V at the (10-12)[1-210] symmetric tilt grain boundary in hcp Ru, one solute atom per 0.69 nm² by RPBE (remark: the same calculation in r2SCAN missed its lab check) -> solute binding energy at the most stable site relative to a substitutional site in bulk Ru, negative if bound -0.36 eV